Calculated properties

Compound, Space group, System, Functional, Result
IrSn2, "Fm-3m, cubic", (110)-plane biaxial strain: +1.5%, DFT (LDA), electronic density of states near the Fermi level (within about 0.2 eV) 0.431 states/eV per atom; Fermi velocity averaged over the Fermi surface 7.357 10⁵ m/s; E(ε) − E(0) 4.295 meV per atom; average in-plane stress (tensile positive) 2.230 GPa
Ga3Al2N4P, "R3m, rhombohedral", -, DFT-r2SCAN, electronic density of states near the Fermi level (within about 0.2 eV) 0.062 states/eV per atom
Ru5Ge, "Cmmm, orthorhombic", shear strain of +1.5% between the [001] and [100] directions, optPBE-vdW, electronic density of states near the Fermi level (within about 0.2 eV) 1.097 states/eV per atom
NiCu2, "Cmmm, orthorhombic", -, LDA (VWN), electronic density of states near the Fermi level (within about 0.2 eV) 0.675 states/eV per atom
CdHgMgTe3, "I4mm, tetragonal", pressurized to 1 GPa, BEEF-vdW, electronic density of states near the Fermi level (within about 0.2 eV) 0.409 states/eV per atom
Mo8Ni, "I4/mmm, tetragonal", -, DFT-r2SCAN, electronic density of states near the Fermi level (within about 0.2 eV) 0.979 states/eV per atom
Co2ZrSi2, "I4/mmm, tetragonal", -, DFT-r2SCAN, electronic density of states near the Fermi level (within about 0.2 eV) 0.432 states/eV per atom; Hill-averaged shear modulus G_H 125.9 GPa; Hill Young's modulus E_H 312.1 GPa; elastic stiffness coefficient c11 346.2 GPa; elastic stiffness coefficient c12 128.6 GPa; elastic stiffness coefficient c13 122.6 GPa
ReHfSe4, Cmmm, -, r2SCAN+rVV10, electronic density of states near the Fermi level (within about 0.2 eV) 0.499 states/eV per atom; electron spin polarization in an energy window around E_F -12.32 %; max. atomic spin moment m_s 1.476 Bohr magnetons
Pd4Ni3Sn2, C2/m, -, DFT-HSE06, electronic density of states near the Fermi level (within about 0.2 eV) 0.486 states/eV per atom
Ti2Cu4Ni2B, I4/mmm, -, DFT-PBEsol, electronic density of states near the Fermi level (within about 0.2 eV) 1.148 states/eV per atom
CrV3P4, Pm, +1% biaxial strain in the (001) plane, DFT-PBEsol, electronic density of states near the Fermi level (within about 0.2 eV) 0.560 states/eV per atom; E(ε) − E(0) 2.283 meV per atom; average in-plane stress (tensile positive) 2.922 GPa
Ta2Mn3Al, "Cmmm, orthorhombic", "under biaxial strain of +2.4% in the (001) plane, other dimensions fixed", DFT-r2SCAN, electronic density of states near the Fermi level (within about 0.2 eV) 0.662 states/eV per atom; electron spin polarization in an energy window around E_F 29.93 %; max. atomic spin moment m_s 2.313 Bohr magnetons
Ni2AlB2, Cmmm, -, TM, electronic density of states near the Fermi level (within about 0.2 eV) 0.240 states/eV per atom
In2Te, Cmcm, -, rev-vdW-DF2, electronic density of states near the Fermi level (within about 0.2 eV) 0.444 states/eV per atom
BaAu2, "P6/mmm, hexagonal", -, DFT-HSE06, electronic density of states near the Fermi level (within about 0.2 eV) 0.262 states/eV per atom; Fermi velocity averaged over the Fermi surface 8.315 10⁵ m/s
beta-ZrSi, Cmcm, +0.75% uniaxial strain along [100], r2SCAN-L, electronic density of states near the Fermi level (within about 0.2 eV) 0.271 states/eV per atom; Fermi velocity averaged over the Fermi surface 4.708 10⁵ m/s; E(ε) − E(0) 0.483 meV per atom; uniaxial stress σ (positive in tension) 1.267 GPa